Calculated properties

Within RPBE, Au6Ta8W7 (001) in Fmmm (remark: on (001), next to Au and Ta) is found to have a DFT-RPBE transition state energy for dissociative chemisorption of H2 of 0.81 eV and an E_ads(dissociated H2, adjacent fragments, RPBE) of 0.45 eV.